r2SCAN meta-GGA run on La2Co4GaGe3 in P-4m2 finished: nearest neighbours (Co–Ge) = 2.43 Å, nearest neighbours (Co–Ga) = 2.44 Å, nearest neighbours (La–Co) = 3.18 Å
r²SCAN+rVV10 shifted to the HSE06 gap run on LiSrGdSe3 in C2/m finished: refractive index at long wavelengths = 2.41, electronic permittivity = 5.79, refractive index at 589 nm = 2.58, birefringence at long wavelengths = 0.058, birefringence at 589 nm = 0.080, onset of direct absorption at 1 per μm = 2.59 eV
r2SCAN meta-GGA run on Ag4PdF7 in P1 finished: effective density of valence states at 300 K = 5.2e+20 per cm³, distance to the next valence band of its spin = 0.14 eV, distance to the valence top of the other spin = 0.03 eV
r2SCAN meta-GGA run on CuAsSe in Pbcn finished: shear modulus = 28.6 GPa, Young's modulus = 75.3 GPa, Poisson ratio = 0.32, density = 5.62 g/cm³, hydrostatic bulk modulus = 67.8 GPa, universal anisotropy index = 0.34 [observed: density 5.5 g/cm³ (single crystal, measured density)]